| Crystal | Symmetry | Case | Method | Remark | Result | experiment |
|---|---|---|---|---|---|---|
| SrCa₂SSe₂ | #71 | -1.2% (001) biaxial strain | PBEsol | without LO-TO splitting | top zone-centre optical mode 239 cm-1 | - |
| In2O3 | C2/m | on the lattice of Y2O3 | MGGAC | - | calculated lowest direct bandgap 0.977 eV | unstrained In2O3 (cubic, Ia-3): band gap 2.8 eV (direct) |
| NbRu₂Cu | #123 | - | SOGGA | - | N(E) within ~0.2 eV of E_F 0.986 states/eV per atom; Fermi velocity averaged over the Fermi surface 3.219 10⁵ m/s | - |
| SnSiO₄ | #65 | ε_[001] = +1%, uniaxial | rigid-ion Morse (force field) | - | volume per atom 10.1 A^3/atom | - |
| TiPS | #129 | in the unit cell of ZrPS | HISS | - | calculated band gap 0.00 eV | - |
| blue gold (AuIn₂) | - | - | r2SCAN+rVV10 | - | N(E) within ~0.4 eV of E_F 0.321 states/eV per atom | - |
| Nb₃MoRu₂ | #65 | -1.5% (001) biaxial strain | SOGGA | - | N(E) within ~0.2 eV of E_F 0.705 states/eV per atom; E_strain 9.355 meV atom⁻¹; mean in-plane normal stress in the tension-positive convention -5.820 GPa | - |
| AgCuGa₂O₄ | #187 | - | PBEsol | - | G_Hill 54.05 GPa; Hill Young's modulus E_H 145.9 GPa; elastic stiffness constant C11 245.1 GPa; elastic stiffness constant C12 88.76 GPa; elastic stiffness constant C13 94.39 GPa | - |
| SnGe₁₂Si₃ | #156 | -3% (0001) biaxial strain | PBEsol | without LO-TO splitting | top zone-centre optical mode 405 cm-1 | - |
| Bi2ScAlO6 | R3 | +1.5% biaxial strain in the (0001) plane | r²SCAN | - | volume per atom 12.7 A^3/atom | - |
| Pb₃ZnSTe₃ | #160 | - | PBEsol | - | lowest q = 0 optical phonon frequency ν_opt (minus sign if imaginary) 35.14 cm-1 | - |
| TiIrRuAl₆ | #99 | - | PET-OMat-S (machine-learned potential) | - | formation energy -0.43 eV/atom | - |
| SrNiSi | #129 | - | r²SCAN | - | formation energy -0.52 eV/atom | - |
| Sn₂CdO₂Cl₂ | #12 | - | HISS | - | calculated band gap 3.26 eV | - |
| Hf2OSe | R3m | - | PBEsol | doubtful | c-axis Drude plasma frequency 4.755 eV; out-of-plane (c-axis) ρλ product 13.30 10⁻¹⁶ Ω m² | - |
| W₈Al₃C | #89 | - | rSCAN | - | N(E) within ~0.4 eV of E_F 0.574 states/eV per atom | - |
| YRuZnSi₂ | #119 | - | AM05 | - | calculated band gap 0.00 eV | - |
| Fr2KYCl6 | Fm-3m | - | PET-MAD-S 1.6 (machine-learned potential) | - | lowest q = 0 optical phonon frequency ν_opt (minus sign if imaginary) 11.76 cm-1 | - |
| Cd₃ZnTe₄ | #38 | ε_[100] = +3%, uniaxial | r2SCAN+rVV10+SOC | - | E_strain 3.745 meV atom⁻¹; stress along the uniaxial loading direction (positive for tension) 1.207 GPa | - |
| Hf4AlPb | I422 | - | HSE06 | - | volume per atom 21.7 A^3/atom | - |
| Si₃Ge₇ | #160 | +2% (0001) biaxial strain | PET-OMat-S (machine-learned potential) | - | E_strain 8.763 meV atom⁻¹; mean in-plane normal stress in the tension-positive convention 2.939 GPa | - |
| Nb6MoPt | Pm-3 | - | HSE06 | - | calculated band gap 0.00 eV | - |
| CoNi5 | P-6m2 | - | r²SCAN | - | net magnetization 0.89 μB per atom | - |
| CaRu2Sb2 | I4/mmm | - | PET-OMat-S (machine-learned potential) | - | compression modulus 83 GPa | - |